Q: What does a mean-field microkinetic model on optB88-vdW//rev-vdW-DF2 (worse than guessing on published processes) give for the CoSi2 thermal ALD recipe (dose 1: Co(Me-amd)2, dose 2: SiH3CH3, substrate: Co/Si-terminated CoSi2(110)) (doses: 10 Pa for 2 s then 100 Pa for 10 s, with 5 s purges, Me-amd: N,N'-dimethylacetamidinate) (remark: this model missed its lab check; the model has no sink for the precursor's carbon, so any that stays limits growth; no growth of CoSi2, with solid C favoured; that may be false, as this functional puts deposition too far uphill)?
A: The net growth per cycle (GPC) of Co at 400 °C is 0.00 atoms/nm² and the net growth per cycle (GPC) of Si at 400 °C is 0.00 atoms/nm².

Task: estimate the result of a mean-field microkinetic model on RPBE//rev-vdW-DF2 (worse than guessing on published processes) for thermal ALD of cobalt films on Co(0001) from CoH(PF3)4, with (CH3)3CNH2 as the second reactant (doses: 10 Pa for 2 s then 100 Pa for 10 s, with 5 s purges) (remark: this model missed its lab check; saturation is unsure, as dense layers rebuild the surface; no growth of Co; that may be false, as this functional puts deposition too far uphill).
Answer: net growth per cycle (GPC) of Co at 100 °C 0.00 atoms/nm², net growth per cycle (GPC) of Co at 200 °C 0.00 atoms/nm², net growth per cycle (GPC) of Co at 300 °C 0.00 atoms/nm² and net growth per cycle (GPC) of Co at 400 °C 0.00 atoms/nm²

Q: What does a mean-field microkinetic model on RPBE//rev-vdW-DF2 (worse than guessing on published processes) give for CoSi-on-CoSi(100) thermal ALD (Co/Si-terminated starting surface, Co2(CO)8 pulse, then SiH4 pulse, then H2 pulse) (doses: 10 Pa for 2 s then 100 Pa for 10 s then 100 Pa for 10 s, with 5 s purges) (remark: this model missed its lab check; growth from the precursor alone may be false; the model has no sink for the precursor's carbon, so any that stays limits growth; unlimited, CVD-like growth from an endless supply of gas, off the film's composition)?
A: The net growth per cycle (GPC) of Co at 200 °C is 30000 atoms/nm² and the net growth per cycle (GPC) of Si at 200 °C is 59000 atoms/nm².